crystal, method, Al-C bond length to the leaving ligand in the reactant [Å], total Wiberg-Mayer bond order to the leaving ligand, compliance-based force constant of the bond that breaks [N/m], Bader charge of the leaving ligand in the reactant [e], ΔE_elec for dissociation into unrelaxed fragments [kJ/mol]
the gas-phase reaction AlMe2Et → AlMe2 + Et, PBE0-D3(BJ), 1.965, 0.81, 219, -0.76, 357
gas-phase reaction AlMe(NH2)2 → Al(NH2)2 + Me, PBE0-D3(BJ), 1.948, 0.82, 236, -0.76, 394